Simulation summary

diamond cubic Si [Fd-3m], Zn on Si's site next to Zn on Si's site, charge -1, spin 1/2, about C2h symmetry, nucleus: Si with 3 Si at 2.33 to 2.36 Å and 1 Zn at 2.38 Å, with the most spin, mean of 4 alike
functional: hybrid DFT (HSE06)
remark: probably depends on the cell's size; the isotropic part lacks core polarization
smallest-magnitude principal value of the ²⁹Si hyperfine tensor: -23.1 MHz
²⁹Si principal hyperfine coupling constant (intermediate in magnitude): -23.6 MHz
²⁹Si principal hyperfine coupling constant of largest magnitude: -63.7 MHz